DFT results

[ωB97M-V//r2SCAN+rVV10] amorphous HfO2 with 6.7 F per nm², ligand transfer F* + Ga(CH3)3 → CH3* + GaF(CH3)2, which hands CH3 to a top Hf atom (originally bonded to 5 F and 1 O), 1.19 nm² cell (remark: r2SCAN+rVV10 missed its lab check on barriers; a higher saddle may lie on the way; a lower path may exist; a more strongly bound state lies off this path; one patch of a glass that a learned potential made; the barrier may be largely the molecule's release from another site; the saddle may be that of another motion; the surface is metastable, as it has a lower form): overall barrier (largest rise from any state to a later one, desorption included) = 1.91 eV
[HSE06-D3(BJ)//r2SCAN+rVV10] α-cristobalite SiO2(101) at a hydroxyl coverage of 4.9 nm⁻² (one OH per silanol Si), reaction O-Ta(NtBu)(NEtMe)2* + H2O → O-Ta(NtBu)(NEtMe)(OH)* + HNEtMe (co-reactant's ligand exchange; following O-H* + Ta(NtBu)(NEtMe)3 → O-Ta(NtBu)(NEtMe)2* + HNEtMe; the grafted Ta is bonded to one O of the surface), lateral cell size 1.63 nm² (remark: r2SCAN+rVV10 missed its lab check on barriers; a higher saddle may lie on the way; a lower path may exist; the path ends above the lowest product, and the step's own rise may be far lower; the reference surface relaxed to a lower form): overall barrier (largest rise from any state to a later one, desorption included) = 0.92 eV
[BEEF-vdW on rescaled rev-vdW-DF2 geometries] outward C diffusion at Ru(10-11), C areal density 1.5 nm⁻², from the energetically preferred site 2.15–4.3 Å below the surface to that in the top 2.15 Å (remark: the same calculation in rev-vdW-DF2 missed its lab check): overall barrier (without zero-point energy) = 1.52 eV
[r2SCAN+rVV10] (110) surface of RuAl with 4.0 terrace F per nm², etch step *RuF3 + *F → RuF4(g) (the Ru is an adatom, and takes F from the terrace), A = 1.00 nm² per surface cell (remark: not checked against measurements; r2SCAN+rVV10's magnetism here may be an artefact; the open-shell product is less sure): overall barrier (largest rise from any state to a later one, desorption included) = 5.73 eV
[r2SCAN+rVV10] β-Si3N4(0001) with 6.0 NH2 and 6.0 NH per nm², etch step (*N)2(*NH)SiF + HF(g) + HF(g) → (*N)(*NH)SiF2 + *NH + HF(g) (HF breaking the Si-N back bond (to *N), with a second HF as the proton's relay), 1.50 nm² cell (remark: this method missed its lab check on barriers; a barrierless path may exist; a better way to the gas may need less; a higher saddle may lie on the way; the saddle covers only part of the step): overall barrier (largest rise from any state to a later one, desorption included) = 1.73 eV